{"formula": "Cl-loss channel forming CFCl2⁻ in DEA to gaseous CFCl3", "xc": "CCSD(T)//ωB97X-D3(BJ)", "remark": "not checked against measurements", "thermochemical threshold energy at 0 K [eV]": 1.10}